At the r2SCAN level, a Si₂Ge≡Si• defect at the SiO2/Si0.5Ge0.5(001) interface, Si0.5Ge0.5 pseudomorphic to Si (0.8 Å into the Si0.5Ge0.5 from interface 2, total charge +1, reaction: Si-H + H in a bond of the channel → bare Si + H2) (remark: one path at one site in one model; the reactants have a lower arrangement; the same calculation in HSE06 missed its lab check) shows an E(initial) − E(neutral DB) − E(H2, gas) − E(hole at Si0.5Ge0.5 VBM) of 0.33 eV.